First-principles data

PBEsol run on AuCaPtSr (F-43m), (1 1 0) surface plane, slab thickness = 10.2 Å finished: calculated VBM–CBM gap = 0.0 eV
PBEsol run on AgCl6FrKSc (F-43m) finished: average high-frequency dielectric constant = 3.583, mean long-wavelength refractive index = 1.893, linear birefringence (e-ray index minus o-ray index) = 0.000
PBEsol run on β-W-type InNb3, W replacing Nb (W_Nb), 1 out of 24 finished: substitutional energy = 0.6 eV
r2SCAN run on Ge2N8SiZr3 (Imm2) finished: unit cell dimension a = 5.897 Å, cell length b = 6.218 Å, cell length c = 9.123 Å
r2SCAN+D3(BJ) run on CaYIr2Ga (Imm2), (100) surface, 10.1 Å film finished: electron work function = 3.3 eV
vdW-DF-C09 run on Co4IrRu2 (R3m) finished: density of states within about 0.2 eV of the Fermi energy = 1.306 states/eV per atom, spin polarization ratio near the Fermi energy = -23.21 %, highest spin moment of any atom = 1.490 Bohr magnetons
MVS run on Ir2Ti2Y (I4/mmm), (1 0 0) surface plane, slab thickness = 8.4 Å finished: calculated VBM–CBM gap = 0.0 eV
LDA run on SeTe4Zn5 (I-4m2), (1 0 0) surface plane, slab thickness = 4.2 Å finished: electron affinity = 3.4 eV